Simulation summary

HfCu4Zn4(100) slab (I4/mmm), 4.2 Å film / vdW-DF2 (remark: doubtful: it includes the strain energy of another functional's geometry) / surface energy 0.80 J/m2
YCuSi(11-20) slab (P63/mmc), 10.2 Å film / MACE-MPA-0 (machine-learned potential) / surface energy 1.50 J/m2
NbNiGe (I4/mmm), (001) surface, 19.3 Å film / PBEsol / surface energy 2.16 J/m2
Z-phase NbCrN(110) slab, 8.5 Å film / mBEEF (remark: doubtful: it includes the strain energy of another functional's geometry) / surface energy 2.01 J/m2
Hf2Zn3(001) slab (Cmcm), 4.2 Å film / HSE06 (remark: doubtful: it includes the strain energy of another functional's geometry) / surface energy 1.57 J/m2
Ti2VSn(110) slab (P4/mmm), 4.7 Å film / r2SCAN (remark: doubtful: it includes the strain energy of another functional's geometry) / surface energy 1.30 J/m2
LaCuAuGe2(100) slab (I-4m2), 6.4 Å film / r2SCAN / surface energy 1.26 J/m2
Sc2InAl2N5 (Imm2), (010) surface, 8.8 Å film / AM05 (remark: doubtful: it includes the strain energy of another functional's geometry) / surface energy 1.08 J/m2